tetragonal Sc3Zn2In in P4/mmm | PET-OMat-S (machine-learned potential) | bulk elastic modulus 71 GPa
cubic TaMnRuGa in F-43m, (110) surface, 6.4 Å slab | DFT-PBEsol | surface formation energy 2.4 J m-2